DFT results

Formula, Case, Theory, Remark, Result
amorphous SiO₂ surface with an OH density of 4.1 nm⁻², "reaction O-H* + Mo(C6H6)2 → O-Mo(C6H6)(C6H6·H)* at a full inhibitor layer of bis(dimethylamino)dimethylsilane (bound by SiMe2(NMe2)2 + H* → SiC4H12N* + C2H7N; 2.1 per nm²), less one molecule per cell,, 1.45 nm² of surface per supercell", optB88-vdW//r2SCAN+rVV10, not checked against measurements; a spectator ligand has slipped on or left its metal; one patch of a glass that a learned potential made; the reference layer relaxed to a lower form; the slab has a lower form, "ETS − EIS, with the adsorbed state as initial state (IS) 1.85 eV"
amorphous InGaZnO4 of low density (4.75 g/cm³), "O atom (bonded to 2 In and 2 Zn; 3.28 Å from the defect) at interstitial H (charge +1; as a hydroxyl; nearest metals Zn at 2.4 Å, In at 2.5 Å, Zn at 2.8 Å, Zn at 2.9 Å and Ga at 3.2 Å)", r2SCAN, "not checked against measurements; a learned potential made the glass; includes a lasting rearrangement of the glass; without the cell's charged background, about 0.2 eV higher per unit of positive charge; with the core hole its sign may differ", "O 1s binding energy shift without final-state effects, relative to the O average in the defect-free film 0.23 eV; O 1s binding energy shift in the initial-state approximation, relative to the same atom without the defect 0.25 eV"
individual Ru ad-atom on Ru(0001) whose topmost layer has one in four atoms replaced by Sn, -, RPBE, not checked against measurements; functionals disagree on its spin; the added element's arrangement is assumed, activation energy for adatom hopping along the easiest direction 0.850 eV
ferroelectric orthorhombic HfO₂, "C substituting for O, charge +1, spin 1/2, on the O site with 4 Hf at a mean 2.18 Å, about C1 symmetry, nucleus: O with 1 C at 1.44 Å and 4 Hf at 2.13 to 2.74 Å, 1.44 Å from the atom with the most spin", HSE06, the electron may be partly the host's own, ¹⁷O principal hyperfine coupling constant (smallest in magnitude) 5.24 MHz; ¹⁷O A-tensor eigenvalue of intermediate magnitude 7.36 MHz; ¹⁷O principal hyperfine coupling constant (largest in magnitude) -48.3 MHz; core-polarization contribution to the ¹⁷O isotropic hyperfine coupling constant 13.9 MHz